intermetallic Hf3MoRu2 in P4/mmm
functional: PBEsol
density of states within about 0.2 eV of the Fermi energy: 0.655 states/eV per atom
Voigt–Reuss–Hill shear modulus: 87.48 GPa
E_Hill: 228.9 GPa
elastic stiffness constant C11: 330.3 GPa
elastic stiffness constant C12: 148.3 GPa
elastic stiffness constant C13: 123.8 GPa

CrHfSi2C4 in P3m1, with the lattice vectors of HfMoSi2C4
functional: PBEsol
density of states within about 0.2 eV of the Fermi energy: 0.232 states/eV per atom
spin polarization P close to the Fermi level: 12.22 %
maximum spin magnetic moment on a single atom: 1.573 μB

intermetallic Zr2Cd in I4/mmm
functional: BLYP
density of states within about 0.2 eV of the Fermi energy: 0.902 states/eV per atom
average electron speed at the Fermi level: 3.261 10⁵ m/s

cobalt palladium phosphide CoPdP in P4/nmm
functional: WC
density of states within about 0.2 eV of the Fermi energy: 0.256 states/eV per atom

MgTi2C in R3m
functional: r2SCAN
density of states within about 0.2 eV of the Fermi energy: 0.637 states/eV per atom
average electron speed at the Fermi level: 3.064 10⁵ m/s
Drude plasma energy ħω_p averaged over directions: 3.664 eV
bare in-plane plasma frequency ωp,ab: 4.168 eV
ħω_p,c: 2.349 eV
bulk resistivity × MFP, directional mean: 14.63 10⁻¹⁶ Ω m²

Hf2VS3Se3 in P3m1
functional: r²SCAN+rVV10
density of states within about 0.2 eV of the Fermi energy: 0.213 states/eV per atom
spin polarization P close to the Fermi level: 79.33 %
maximum spin magnetic moment on a single atom: 1.398 μB

In5NAs3Sb in R3m, pressure: 0.5 GPa
functional: HSE06
density of states within about 0.2 eV of the Fermi energy: 0.072 states/eV per atom

Hf3TaN3 in R3m
functional: HSEsol
density of states within about 0.2 eV of the Fermi energy: 0.268 states/eV per atom

ScZr2Al6 in P6/mmm, on the lattice of ScZr2Ga6
functional: LAK
density of states within about 0.2 eV of the Fermi energy: 0.365 states/eV per atom

intermetallic La2AgCu in Fm-3m
functional: r2SCAN
density of states within about 0.2 eV of the Fermi energy: 0.823 states/eV per atom
average electron speed at the Fermi level: 4.362 10⁵ m/s

intermetallic AuSn in P21/m
functional: r²SCAN-L
density of states within about 0.2 eV of the Fermi energy: 0.413 states/eV per atom
average electron speed at the Fermi level: 10.10 10⁵ m/s

Ir2CuZn in P4mm
functional: rev-vdW-DF2
density of states within about 0.2 eV of the Fermi energy: 0.766 states/eV per atom
average electron speed at the Fermi level: 3.551 10⁵ m/s

Hf2SSe2Te in P3m1, +1.5% [11-20] uniaxial strain, lateral dimensions fixed
functional: rVV10
density of states within about 0.2 eV of the Fermi energy: 0.227 states/eV per atom
total energy per atom referenced to zero strain: 1.614 meV atom⁻¹
stress along the uniaxial loading direction (positive for tension): 1.392 GPa

hafnium titanium telluride Hf2TiTe6 in C2/m
functional: rVV10
density of states within about 0.2 eV of the Fermi energy: 0.364 states/eV per atom

strontium yttrium ruthenium germanide SrYRu2Ge2 in P4mm, with the lattice vectors of SrCaRu2Ge2
functional: MS0
density of states within about 0.2 eV of the Fermi energy: 0.611 states/eV per atom

Ni4AgAl5 in P4/mmm
functional: HSE06
density of states within about 0.2 eV of the Fermi energy: 0.260 states/eV per atom

LaRhAu2 in I4/mmm
functional: r2SCAN
density of states within about 0.2 eV of the Fermi energy: 0.205 states/eV per atom
average electron speed at the Fermi level: 6.637 10⁵ m/s

MoTaW4 in Cmmm
functional: PBEsol
density of states within about 0.2 eV of the Fermi energy: 0.400 states/eV per atom
Voigt–Reuss–Hill shear modulus: 139.2 GPa
E_Hill: 361.3 GPa
Poisson's ratio (Voigt–Reuss–Hill average): 0.297
polycrystalline P-wave velocity: 5.233 km/s
transverse wave speed cT in a polycrystalline solid: 2.811 km/s

yttrium nickel phosphide Y2Ni3P4 in P-4m2
functional: HSE06
density of states within about 0.2 eV of the Fermi energy: 0.229 states/eV per atom

intermetallic CoMn in Pm-3m
functional: HSE06
density of states within about 0.2 eV of the Fermi energy: 0.824 states/eV per atom
spin polarization P close to the Fermi level: -70.57 %
maximum spin magnetic moment on a single atom: 4.018 μB

SnCSi in Imm2, biaxial ε∥ = +1.2%, (001) plane
functional: r2SCAN
density of states within about 0.2 eV of the Fermi energy: 0.159 states/eV per atom
total energy per atom referenced to zero strain: 2.776 meV atom⁻¹
mean biaxial stress (tension positive): 2.099 GPa

TaNb3C2As2 in P3m1
functional: PBEsol
density of states within about 0.2 eV of the Fermi energy: 0.357 states/eV per atom
Voigt–Reuss–Hill shear modulus: 132.3 GPa
E_Hill: 332.0 GPa
elastic stiffness constant C11: 360.1 GPa
elastic stiffness constant C12: 119.1 GPa
elastic stiffness constant C13: 179.3 GPa

intermetallic BaIr2Cu in R3m, (0001) biaxial strain, ε∥ = -3.6%, ε⊥ = 0
functional: PBEsol
density of states within about 0.2 eV of the Fermi energy: 0.937 states/eV per atom
average electron speed at the Fermi level: 2.820 10⁵ m/s
total energy per atom referenced to zero strain: 74.57 meV atom⁻¹
mean biaxial stress (tension positive): -16.03 GPa

ordered Ba2Sb0.5P0.5 in P4/mmm
functional: HSE06
density of states within about 0.2 eV of the Fermi energy: 0.424 states/eV per atom
Voigt–Reuss–Hill shear modulus: 12.94 GPa
E_Hill: 33.61 GPa
elastic stiffness constant C11: 44.51 GPa
elastic stiffness constant C12: 24.81 GPa
elastic stiffness constant C13: 13.91 GPa